formula	system	method	remark	electric field in the film perpendicular to the interfaces (positive in the polarisation direction) [MV/cm]
metal–ferroelectric–metal stack (Pca2_1 Hf0.5Zr0.5O2 (001) film, ZrN (001) electrodes, short-circuited)	8 cation planes thick, ordered alloy, rock-salt ZrN strained to fit the film, abrupt single-domain model, polarization counted from cubic fluorite	TASK on r²SCAN+rVV10 geometries	not checked against measurements	-0.1